Crystal & Space group & System & Method & Remark & Result \\
\hline
amorphous SiO$_2$ surface bearing 4.1 OH groups per nm² & - & MoCl5 adsorbed on a full inhibitor layer of pinacolborane (bound by HBpin + H* → BC6H12O2* + H2; 2.8 per nm²), less one molecule per cell,, 1.45 nm² cell & optB88-vdW//r2SCAN+rVV10 & not checked against measurements; one patch of a glass that a learned potential made; the slab has a lower form & energy change on adsorption of the intact molecule (negative if bound) -0.98 eV \\
β-Si$_3$N$_4$ & P6$_3$/m & Sb incorporated on the Si sublattice (SbSi), charge -1, atom: N with 2 Si at 1.71 Å and 1 Sb at 2.06 Å, 1.9 Å from the defect & HSE06 ΔSCF on r2SCAN geometries & such values missed their lab check & N 1s binding energy shift with respect to the corresponding site in the pristine bulk -1.09 eV; N 1s core-level binding energy shift relative to the average over N sites in the perfect crystal -0.99 eV \\
IrSi & Pnma & O hopping between interstitial positions, in the fastest direction, along [010] & RPBE + harmonic transition-state theory on rescaled r2SCAN geometries and vibrations & not checked against measurements; one hop wasn't confirmed by a DFT saddle, so a barrier may be higher; most of the impurity would be trapped at vacancies, so a measured diffusivity would be lower & log10 diffusivity (m²/s, T = 100 °C) -10.2; log10 diffusivity (m²/s, T = 400 °C) -8.8; log10 diffusivity (m²/s, T = 800 °C) -8.1; activation energy for diffusion from the Arrhenius slope at 400 °C 0.24 eV; log₁₀[D₀/(m² s⁻¹)] at 400 °C -7.0 \\
hydrogenated a-Si containing 10 atomic percent hydrogen (represented by H$_{12}$Si$_{108}$) & - & one CH4 molecule, at one cell's bottleneck, in a ring of 9 Si atoms, centred 1.64 Å from the nearest atom of the undisturbed glass, closest contact H to H 1.96 Å & rev-vdW-DF2 on r2SCAN+rVV10 geometries & not checked against measurements; a learned potential made the glass; bonds of the glass change; a lower path may be missing & E$_a$ for permeation (highest transition state on the easiest route through the glass vs. the free gas) 5.40 eV; percolation barrier for diffusion through the glass, measured from the deepest site 5.33 eV \\
surface reaction CH$_2$CCHCCH$_2$_ads → CH$_2$CCHCCH_ads + H_ads on single-crystal Mo(111) & - & - & rev-vdW-DF2 & - & breaking C-H bond distance at the TS 1.50 Å; imaginary frequency of the transition state (magnitude, rigid slab) 793 cm-1; net atomic Bader charges summed over the adsorbate in the transition state -2.04 e; zero-point energy correction to the forward activation energy -0.15 eV \\
the gas-phase dissociative ionization e⁻ + ScOCl → ScCl⁺ + O + 2 e⁻ & - & - & r2SCAN-D4//ωB97X-D3(BJ) & not checked against measurements & thermochemical onset at 0 K 13.74 eV \\
a-InZnO (In:Zn = 1:3) & - & In atom (bonded to 6 O at 2.14 to 2.40 Å), defect-free, quenched sample 2 & r2SCAN with semicore states & such values missed their lab check, which had only other elements; a learned potential made the glass & quadrupole coupling constant C_Q of ¹¹⁵In 158 MHz \\
gas-phase reaction PhMe → cyclo[C(CH2)CHCHCHCHCH] + H & - & - & optB88-vdW//PBE0-D3(BJ) & - & ΔH_298K of reaction 363.0 kJ/mol \\
a 6-atom Mo cluster on bare Si(100), with buckled dimers (p(2×2)) & - & lowest heaped or upright form & r2SCAN+rVV10 & may include a change of the surface itself; an atom lies within the surface & shortest intracluster Mo–Mo distance 2.30 Å; min. distance to a surface silicon atom 2.39 Å; Bader net charge on the supported cluster (positive = electron-deficient) 1.43 e; Σm_Hirshfeld over the cluster atoms (spin only) 1.5 Bohr magnetons; metal–support adhesion energy of the whole cluster, with the free cluster held in its adsorbed shape (positive if bound) 16.87 eV \\
SrNi3Ge2 & P63/mmc & - & PBEsol & not checked against measurements & ρ₀λ product along a (constant mean free path approximation) 8.93 ×10⁻¹⁶ Ω m²; product of bulk resistivity and electron mean free path for current along c, with constant mean free path 89.3 ×10⁻¹⁶ Ω m²; directionally averaged resistivity–mean free path product, constant-λ approximation 12.8 ×10⁻¹⁶ Ω m² \\
reaction Rh(acac)(CO)2* → Rh(acac)(CO)* + CO* on Si-terminated MnP-type RhSi(011) (axes b < a < c) & - & acac: acetylacetonate & RPBE//rev-vdW-DF2 & a lower path, on which other bonds change too, may exist & reaction barrier measured from the adsorbed reactant 0.91 eV; apparent activation barrier, referenced to the gas-phase reactant 0.00 eV \\
free-standing (-101) slab of monoclinic (P21/c) Hf$_{0.5}$Zr$_{0.5}$O$_2$ with 5 cation layers & - & Hf and Zr in alternate planes, bare & r2SCAN+rVV10 & not checked against measurements & average nearest-neighbour bond length in cation plane 1 starting from the higher-vacuum-level face 2.067 Å; average nearest-neighbour bond length in cation plane 2 starting from the higher-vacuum-level face 2.132 Å; average nearest-neighbour bond length in cation plane 3 starting from the higher-vacuum-level face 2.142 Å; average nearest-neighbour bond length in cation plane 4 starting from the higher-vacuum-level face 2.132 Å; average nearest-neighbour bond length in cation plane 5 starting from the higher-vacuum-level face 2.069 Å \\
Hf(NMe2)4 adsorbed on bare θ-TaN(0001), ending in Ta & - & coverage 1.12 per nm², intact & rev-vdW-DF2 & the same calculation in r2SCAN+rVV10 missed its lab check; the surface is metastable, as it has a lower form; at best metastable, as a reacted form is lower in r2SCAN+rVV10 & adsorption energy (negative if bound) -3.48 eV \\
glassy InGaZnO$_4$ & - & O atom (bonded to 1 In, 1 Ga and 2 Zn; 2.75 Å from the defect) at interstitial H (charge +1; as a hydroxyl; nearest metals Ga at 2.5 Å, Zn at 2.5 Å, Zn at 2.7 Å, Ga at 2.8 Å and Ga at 3.0 Å) & HSE06 on r2SCAN geometries & such values missed their lab check; a learned potential made the glass; includes a lasting rearrangement of the glass & ¹⁷O QCC (C_Q) -2.63 MHz \\
H atom elimination from NiPr upon gas-phase electron capture to leave the (CH$_3$)$_2$CN⁻ anion & - & parent molecule: isopropylnitrene & ωB97M-V//ωB97X-D3(BJ) & not checked against measurements & thermochemical onset at 0 K 0.69 eV \\
surface reaction CH$_3$NCH$_2$_ads → CH$_3$NCH_ads + H_ads on single-crystal Co(0001) & - & - & rev-vdW-DF2 & - & breaking C-H bond distance at the TS 1.52 Å; imaginary frequency of the transition state (magnitude, rigid slab) 794 cm-1; net atomic Bader charges summed over the adsorbate in the transition state -0.54 e; zero-point energy correction to the forward activation energy -0.11 eV \\